Simulation summary

compound; symmetry; functional; mass density [g/cc]; energy relative to competing phases [meV/atom]; energy of cohesion [eV per atom]
Cr2MnO5; C2/c; r²SCAN; 5.12; 30; 5.30